First-principles data

copper interstitial in amorphous MgSiO3 (charge 0, mean over cells) was studied in DFT (r2SCAN) (remark: a learned potential made the glass), where its Bader charge on the copper (Cu) atom before migration equals 0.14 e, its total magnetisation at the starting point of the migration path equals 1 μB, its distance from Cu to its nearest atom at the start of migration equals 1.96 Å and its deformation energy of the glass, initial site of the hop equals 0.16 eV.
An In atom (bonded to 5 O; 3.13 Å from the defect) at interstitial H (charge +1; as a hydroxyl; nearest metals In at 2.4 Å, In at 2.6 Å, In at 2.7 Å, Zn at 2.7 Å and In at 3.1 Å) in amorphous In-Ga-Zn-O (In:Ga:Zn = 4:1:1) was studied in HSE06 on r2SCAN geometries (remark: such values missed their lab check, which had only other elements; a learned potential made the glass), where its quadrupole coupling constant C_Q of ¹¹⁵In equals 329 MHz.
Within HSE06 on r2SCAN geometries, a Ga atom (bonded to 4 O; to 5 O without the defect; 2.43 Å from the defect) at an O vacancy (charge 0; the missing O was bonded to 1 In, 2 Ga and 1 Zn; nearest metals Ga at 1.5 Å, In at 1.9 Å, Zn at 2.0 Å, Ga at 2.4 Å and In at 3.2 Å) in amorphous In-Ga-Zn-O (In:Ga:Zn = 2:1:3) (remark: such values missed their lab check; a learned potential made the glass) is found to have a ⁷¹Ga C_Q of -27.1 MHz.
The (B_Si + B_Si) complex in alpha-quartz silicon(IV) oxide (in its lowest form at each charge) was studied in DFT (r2SCAN) (remark: not checked against measurements), where its trace of the relaxation volume tensor for q = -1, E_F at the VBM equals -25.5 Å3 and its relaxation volume (charge state -1, electron reservoir at the CBM) equals -40.4 Å3.
Within DFT (r2SCAN), an O atom (bonded to 2 In and 1 Ga; 3.08 Å from the defect) at an O vacancy (charge 0; the missing O was bonded to 2 In, 1 Ga and 1 Zn; nearest metals Ga at 1.6 Å, In at 1.9 Å, Zn at 2.0 Å, In at 2.3 Å and In at 3.6 Å) in a-InGaZnO4 model prepared by cooling at 270 K/ps (remark: such values missed their lab check; a learned potential made the glass) is found to have a ¹⁷O quadrupolar coupling constant C_Q of 3.87 MHz and an electric field gradient asymmetry parameter of 0.39.
Within r2SCAN on r2SCAN+rVV10 geometries, an S atom (bonded to H and C, and to Hf of the surface; donating an H bond to O) of intact adsorbed EtSH on clean (-111)-oriented monoclinic HfO2 surface (coverage 0.76 per nm²) (remark: at best metastable, as a reacted form is lower) is found to have a Bader effective charge of sulfur in the ground state of -0.19 e, a Bader atomic charge q(S) in the core-hole final state, hole charge counted of -0.15 e and a change in adsorbate Bader electron population from the ground state to the core-hole state (overestimates electron transfer) of 0.24.
Within rev-vdW-DF2, Ru(CO)5 (g) + 5 N2O (g) = Ru (s) + 5 CO2 (g) + 5 N2 (g) (remark: this method missed its lab check, putting depositions too far uphill) is found to have a reaction energy without zero-point or thermal corrections of -13.93 eV, a Gibbs free energy change at 200 °C for gaseous reactants and products each at 1 bar of -16.43 eV, a Gibbs free energy change at 300 °C for gaseous reactants and products each at 1 bar of -16.92 eV and a Gibbs free energy change at 400 °C for gaseous reactants and products each at 1 bar of -17.41 eV.
An O atom (bonded to 1 In and 2 Ga; to 2 In and 2 Ga without the defect; 3.99 Å from the defect) at interstitial H (charge +1; as a hydroxyl; nearest metals Ga at 2.5 Å, Ga at 2.7 Å, In at 2.7 Å, In at 2.7 Å and Ga at 2.8 Å) in In-Ga-O in the amorphous phase (In:Ga at. ratio 1:1) was studied in DFT (r2SCAN) (remark: such values missed their lab check; a learned potential made the glass), where its ¹⁷O quadrupolar coupling constant C_Q equals 5.19 MHz and its electric field gradient asymmetry parameter equals 0.23.